crystal & space group & functional & volume per atom [Å³/atom] \\
\hline
Ag$_{2}$In$_{2}$SSe$_{3}$ & No. 5 & PET-OMAD-S (machine-learned potential) & 26.3 \\